Calculated properties

| Compound | Space group | Case | Theory | Λ_median of heat-carrying phonons [nm] | Median group velocity v_g of the heat carriers [km s⁻¹] | Median phonon lifetime (heat-carrying modes) [ps] |
|---|---|---|---|---|---|---|
| ErCuS2 | Pnma | at 300 K | DFT (r2SCAN) | 39 | 2.1 | 15 |